compound, symmetry, theory, result, observed
AlTa₂, I4/mcm, DFT-LDA, calculated band gap 0.00 eV, "AlTa2 (P42/mnm): band gap 0 eV (metallic, no gap)"
ClCuIn₂Se₃, P1, r²SCAN+rVV10, calculated largest gap near E_F 0.898 eV; calculated energy gap between occupied and unoccupied states 0.898 eV, -